DFT results

Within r2SCANh, kesterite CZTS (remark: doubtful) is found to have a calculated largest E_g near the Fermi energy of 0.968 eV. ordered Sc0.5In0.5N (space group Pmn21) was studied in r2SCAN, where its calculated largest E_g near the Fermi energy equals 1.871 eV and its calculated energy gap between occupied and unoccupied states equals 1.871 eV.